Simulation summary

* orthorhombic Al2PCl in Pmn2_1, no. 31: DFT-PBE density 1.833 g/cm³, mean distance to the nearest neighbour 2.261 Å, lattice constant a 3.676 Å, lattice constant b 11.98 Å, lattice constant c 4.953 Å, mean distance from the Al site to its first shell of neighbours 2.645 Å
* rhombohedral Ni3TeP3Cl3 in R3, no. 146, +0.8% uniaxial strain along [0001]: PBE+D3(BJ) volume 19.7 Å³ per atom
* rhombohedral ordered Hf0.6Zr0.4C in R-3m, no. 166, +5.4% shear strain between [0001] and [1-100]: revPBE computed band gap 0.00 eV
* Ti2S3Se in P3m1, +0.75% biaxial strain in the (0001) plane: rev-vdW-DF2 (remark: doubtful) density of states within about 0.2 eV of the Fermi level 0.196 states/eV per atom
* monoclinic Sr3V2AlO9 in Cm, no. 8: DFT-r2SCAN largest spin moment on one atom 0.850 μB
* trigonal SnMoS3Se in P3m1, no. 156: PBE+D3(BJ) computed band gap 0.00 eV
* orthorhombic DyNiO3: PBE+U lattice constant a 5.606 Å, lattice constant b 7.486 Å, lattice constant c 5.215 Å
* rhombohedral ordered Mg0.5Zn0.5Se in R-3m, no. 166: DFT-PBE (remark: doubtful: the cell is unstable against strain in DFT) Young's modulus (Hill average) 43.58 GPa, Poisson's ratio (Hill average) 0.390, longitudinal speed of sound in a polycrystal 4.120 km/s, transverse speed of sound in a polycrystal 1.751 km/s, elastic Debye temperature 216.7 K